Simulation summary

compound & symmetry & system & method & share of one kind of magnetic ion in the states at the poorer edge of the gap by DMFT [%] \\
\hline
Mg2TiO3 & Immm & double counting: following, bands: pbesol, kelvin: 600 & PBEsol+DMFT at 600 K & 0.00 \\